Calculated properties

Crystal	Method	Remark	ΔE$_{rxn}$ (species adsorbed separately) [eV]
Si(CH₃)₂(ads) → SiCH₃(ads) + CH₃(ads) on Ru(0001)	rev-vdW-DF2	not checked against measurements	-0.56